Task: estimate the DFT (PBEsol) result for RuCo (R-3m) (remark: not the ground state; doubtful).
Answer: magnetization M 0.29 Bohr magnetons per atom

Task: estimate the DFT (LDA) result for TaSiCSn (Pmm2) (pressurized to 5 GPa).
Answer: density of electronic states g(E) within roughly 0.2 eV on either side of the Fermi level 0.540 states/eV per atom

Q: What does DFT (PBEsol) give for HfTi2NbN4 (P2/m) (pressurized to 8 GPa)?
A: The volume per atom is 9.9 Å^3/atom.

Q: What does DFT (PBE) give for α-cristobalite silicon(IV) oxide (P4_12_12)?
A: The formation energy from the elements is -2.61 eV per atom.
When SiO2 (P41212) is measured, the formation enthalpy is -909.5 kJ/mol, or -3.142 eV/atom (α-cristobalite, 298 K).